r2SCAN gives the lithium bismuth iridium oxide Li2BiIrO6 (R3, no. 146) a mean Bader basin volume (Li) of 2.9 Å³, a mean Bader basin volume (Bi) of 14.6 Å³, a mean Bader basin volume (Ir) of 10.9 Å³ and a mean Bader basin volume (O) of 12.9 Å³.
r2SCAN+U predicts that LiMnC2O6 (P-1, no. 2) has a formation energy of -1.82 eV per atom.
r2SCAN gives the cobalt protactinium uranium sulfide CoPaUS4 (P-1, no. 2) a hole mass (at 9° from [11−1]) of 2.0 m_e, a hole mass (at 8° from [011]) of 2.7 m_e and a hole mass (at 23° from [1−10]) of 5.0 m_e.
r2SCAN predicts that the Zr-Pd-Zn compound ZrPd4Zn3 (R-3m, no. 166) has a resistivity times mean free path along worst axis of 14.1 ×10⁻¹⁶ Ω m².
r2SCAN gives the zirconium titanium palladium arsenide ZrTi2Pd4As4 (Pm, no. 6) a volume of 17.3 Å³ per atom.
r2SCAN+U+rVV10 gives the thallium chromium tin bromide TlCrSnBr6 (P312, no. 149) an electron mass (in the ab plane) of 3.6 m_e and an electron mass (along c) of 3.1 m_e.
r2SCAN+U+rVV10 predicts that the indium tin vanadium fluoride InSnVF6 (P1, no. 1) has a magnetisation of 0.17 T.
r2SCAN+rVV10 shifted to the HSE06 gap predicts that the thallium indium chloride TlIn4Cl5 (I4/m, no. 87) has a refractive index at 589 nm (across c) of 2.62 and a refractive index at 589 nm (along c) of 2.64.